Calculated properties

Compound  System  Theory  Remark  Segregation energy relative to a substitutional site in bulk Ru (negative = favorable segregation) [eV]
Zn at the coincidence interface of Ru(0001) with O-terminated α-quartz SiO2(0001)  substituting on the most open Ru site, one solute atom per 0.82 nm², matched at 13:4 surface cells, rotated by 13.9°, SiO2 strained by -0.9% and -0.9%  r²SCAN  not checked against measurements; an idealized interface, with no sites tried inside the SiO2; may depend strongly on the coverage  -1.14
Sn solute at the hcp Ru Σ7 (0001) twist grain boundary  substitutional at the most open Ru site, one solute per 1.33 nm²  r²SCAN  this method missed its lab check  -0.71